With BLYP, we obtain for Mo₂SnC (P6̄m2) a DOS within ~0.2 eV of E_F of 0.803 states/eV per atom and an avg. Fermi velocity v_F of 3.903 10⁵ m/s.
Calculations on V₃S₂ (I4/mmm) (at the lattice parameters of Ta₃S₂) with r2SCAN+rVV10 yield a DOS within ~0.2 eV of E_F of 0.870 states/eV per atom.
Calculations on V₃PtN (Pmmm) with optB86b-vdW yield a DOS within ~0.2 eV of E_F of 0.861 states/eV per atom.
Calculations on NbWAl (Imma) with HSE06 yield a DOS within ~0.2 eV of E_F of 0.485 states/eV per atom.
With GGA-PBEsol, we obtain for Au2HgGeTe4 (I-42m) (on the lattice of Au2HgSiTe4) a DOS within ~0.2 eV of E_F of 0.155 states/eV per atom.
Calculations on Ti₆PdPt (Pm3̄) (+1.5% biaxial strain parallel to (110)) with HSE06 yield a DOS within ~0.2 eV of E_F of 0.826 states/eV per atom, an elastic strain energy of 4.075 meV/atom and an average in-plane stress (tensile positive) of 2.639 GPa.
Calculations on Sc₂HfWO (P4/mmm) with r2SCAN+SOC yield a DOS within ~0.2 eV of E_F of 0.530 states/eV per atom.
Calculations on Zr2TiC3 (I4/mmm) with LDA yield a DOS within ~0.2 eV of E_F of 0.132 states/eV per atom.